α-GaN, Zn$_{\mathrm{Ga}}$-Zn$_{\mathrm{Ga}}$ complex, in its lowest form at each charge
functional: DD-r2SCAN
remark: not checked against measurements
relaxation volume (charge 0): 3.2 Å³
slope of the formation energy with tensile biaxial strain in the (001) plane (charge 0): 6 meV/%
slope of the formation energy with tensile strain under uniaxial stress along [100] (charge 0, minimum over orientations): 0 meV/%
slope of the formation energy with tensile strain under uniaxial stress along [100] (charge 0, maximum over orientations): 6 meV/%